Computed values

Crystal	Symmetry	Theory	Theoretical minimum direct band gap [eV]	Theoretical electronic band gap E_g with SOC included [eV]
monoclinic AcSBr	P21/c, No. 14	HSE06	4.37	4.27